Simulation summary

## yttrium tetraboride (P4/mbm, No. 127), calcium-for-yttrium substitution (Ca(Y)), 1-in-8 replacement
SG4 results
density of states within about 0.4 eV of the Fermi level: 0.122 states/eV per atom

## Ti2Rh3Cu (P-3m1, No. 164), neutral antisite titanium on the copper sublattice (Ti(Cu)), simulation box of 36 atoms
PBEsol results
density of states within about 0.4 eV of the Fermi level: 0.713 states/eV per atom

## SiGe (P4122), (001) surface, 9.7 Å film, hydrogen-capped
LDA results
electron affinity: 3.59 eV

## Mn5Co (P-62m)
vdW-DF3-opt2 results
density of states within about 0.2 eV of the Fermi level: 1.229 states/eV per atom

## kononovite (NaMgSO4F)
HSE06 results
calculated widest gap near the Fermi level: 7.962 eV
calculated gap between filled and empty levels: 7.962 eV

## MgYPdAu, thin (110)-oriented layer, ~12 Å thick, outermost Au replaced by Zn
vdW-DF3-opt2 results
calculated band gap: 0.00 eV

## AlGeO3(11-20) slab (P-31m, No. 162), 9.7 Å thick film
r2SCAN+D3(BJ)-ATM results
electron affinity: 4.92 eV

## SrCa3MgZn3 (Fmmm, No. 69)
r2SCAN results
volume: 27.1 Å³/atom

## Sc3Ru2PdIn3 (P-62m, No. 189)
MS-PBEl results
remark: doubtful: it includes the strain energy of another functional's geometry
energy of formation: -0.51 eV/atom

## Ta5Ru(110) slab (P4/mmm, No. 123), 4.5 Å thick film
MS-PBEl results
calculated band gap: 0.00 eV

## Ni3CuS8 (R-3), Zn substituting for Ni, 1 in 6
PBEsol results
remark: doubtful: the cells may be in different spin or electronic states, so their differences needn't come from the stated change
density of states within about 0.4 eV of the Fermi level: 0.562 states/eV per atom

## Sr2LuNbO6 double perovskite
HISS results
calculated smallest direct gap: 5.750 eV